DFT results

TM gives a (010)-oriented surface of GaAl3P2Sb2 in Cm, no. 8 (4.1-Å-thick slab) a VBM depth below vacuum of 5.5 eV.

DFT (PBEsol) predicts that a (110)-oriented surface of TiFeCuAl in F-43m, no. 216 (8.3-Å-thick slab) (remark: doubtful) has a surface energy γ of 2.1 J/m2.

r2SCAN meta-GGA gives Mn3Si in Pmmn, no. 59 a magnetic moment of 1.3 μ_B/atom.

r2SCAN meta-GGA gives CsVSe3 in C2221 a formation energy from the elements of -1.0 eV atom⁻¹.

r2SCAN+rVV10+SOC predicts that WReSSe3 in Pmn21, no. 31 has a calculated energy gap of 0.0 eV.

r2SCAN+D3(BJ) predicts that V substituting for Sc in wolframite-type ScTaO4 in P2/c (1 in 4) has an energy of substitution of 3.6 eV.

HSE06 hybrid DFT gives a (010)-oriented surface of MnP-type IrSi (8.1-Å-thick slab) (remark: doubtful: it includes the strain energy of another functional's geometry) a surface energy γ of 2.2 J/m2.

LDA+SOC predicts that 1T-PdSe2 in P-3m1 has a density of states within about 0.2 eV of the Fermi energy of 0.419 states/eV per atom and an average v_F of 5.425 10⁵ m/s.

HSE06 hybrid DFT predicts that a (001)-oriented surface of Zr2RhAu6 in C2/m, no. 12 (18.7-Å-thick slab) has a calculated energy gap of 0.0 eV.

DFT (PBEsol) predicts that Mg2Ni4C in I41/amd, no. 141 has a calculated energy gap of 0.0 eV.

r2SCAN meta-GGA gives the (11-20) surface of Ta3NbC2N2 in P-6m2 (7.4 Å film) a surface energy γ of 2.9 J/m2.

r2SCAN meta-GGA predicts that Ti substituting for Zr in YZr2Ga9 in P4/mmm (1 in 4) has a length of lattice vector a of 4.112 angstrom, a c lattice constant of 12.40 angstrom, a mean dopant–neighbour distance over the 12 closest atoms of 2.856 angstrom and a volumetric strain based on volume per atom of -1.421 %.

r2SCAN meta-GGA gives a (100)-oriented surface of Ac4CoCl5 in Immm, no. 71 (6.0-Å-thick slab) a mean nearest-neighbour (NN) spacing of 2.830 angstrom, a slab thickness between the outermost nuclei of 4.864 angstrom and a minimum distance between any two atoms of 2.163 angstrom.

DFT (PBEsol) predicts that the (110) surface of Si2C in P2/m (7.7 Å film) has a density of states within about 0.2 eV of the Fermi energy of 0.191 states/eV per atom.

DFT (PBEsol) predicts that Sc3Hf5N8 in R-3m, no. 166 has a density of states within about 0.4 eV of the Fermi energy of 0.251 states/eV per atom.

DFT (PBEsol) predicts that RbCdBiCl6 in P312, no. 149 has a formation energy from the elements of -1.3 eV atom⁻¹.

N12-SX predicts that a (100)-oriented surface of Cs2MgSnTe4 in I-42m, no. 121 (13.6-Å-thick slab) has a VBM depth below vacuum of 5.6 eV.

r2SCAN+D3(BJ)-ATM+SOC predicts that Ti6WIr5 in Cmmm has a density of states within about 0.4 eV of the Fermi energy of 0.808 states/eV per atom.

r2SCAN meta-GGA gives Co substituting for Ta (10-fold site) in Ta2Si in Pnma (1 in 16) a density of states within about 0.4 eV of the Fermi energy of 0.405 states/eV per atom, a spin polarisation near the Fermi level of -7.66 %, a net spin magnetization integrated over the cell of 2.197 Bohr magnetons and a largest single-site spin moment (m_max) of 1.639 Bohr magnetons.

DFT (PBEsol) predicts that cadmium substituting for strontium in Sr2SnO4 in Cmce, no. 64 (substitution level 1/8) has an energy of substitution of 4.3 eV.

r2SCAN meta-GGA predicts that Ta4AuC2As in P-6m2, no. 187 has a cell volume per atom of 14 Å^3/atom.

r2SCAN+rVV10 predicts that Ca2Cu3Zn in P63/mmc, no. 194 has a density of states within about 0.4 eV of the Fermi energy of 0.521 states/eV per atom.

DFT-LDA predicts that manganese substituting for niobium in L12 NbRu3 in Pm-3m, no. 221 (substitution level 1/8) has a density of states within about 0.4 eV of the Fermi energy of 1.102 states/eV per atom, a spin polarisation near the Fermi level of 0.32 % and a largest single-site spin moment (m_max) of 0.304 Bohr magnetons.

HSE06+D3(BJ) predicts that bismuth substituting for selenium in Zr3Se2Te4 in P-3m1, no. 164 (substitution level 1/8) has an energy of substitution of 2.6 eV.

r2SCAN meta-GGA predicts that strontium substituting for potassium in cubic perovskite KVF3 (substitution level 1/8) (remark: not the ground state) has a length of lattice vector a of 4.148 angstrom, a mean dopant–neighbour distance over the 12 closest atoms of 2.758 angstrom and a volumetric strain based on volume per atom of 1.549 %.

DFT (PBEsol) gives Au substituting for Lu in LuVO4 in C2/c (1 in 4) an energy of substitution of 11.3 eV.

HSE06 hybrid DFT predicts that a (010)-oriented surface of Rb2CaZn2Se4 in C2/m, no. 12 (8.2-Å-thick slab) has a calculated energy gap of 2.1 eV.

B1WC predicts that CsMg4P2As in P4/mmm has a calculated maximum gap around the Fermi energy of 1.996 eV and a calculated electronic gap between occupied and empty levels of 1.996 eV.

r2SCAN meta-GGA predicts that a (010)-oriented surface of La3AuAg3 in Imm2, no. 44 (9.4-Å-thick slab) has a mean nearest-neighbour (NN) spacing of 2.945 angstrom, a slab thickness between the outermost nuclei of 7.296 angstrom and a minimum distance between any two atoms of 2.764 angstrom.

MACE-MPA-0 (machine-learned potential) gives copper substituting for cadmium in CdZn4O5 in I-4m2, no. 119 (substitution level 1/5) an energy of substitution of 1.2 eV.

N12 predicts that a neutral arsenic-on-indium antisite defect (site 1 of 4) in In6NP4As in R3, no. 146 (vs. pure elements, 24 atoms/cell) (remark: doubtful: it includes the strain energy of another functional's geometry) has a formation energy of 1.5 eV.

DFT (PBEsol) predicts that CaFe3O4 in Pm-3m, no. 221 has a formation energy from the elements of -1.3 eV atom⁻¹.